V₃Se₅ (C2/m) by r2SCAN+rVV10 → volume 23.4 Å³ per atom
MoMn₃N₄ (C2/m) by DFT-r2SCAN → volume 9.6 Å³ per atom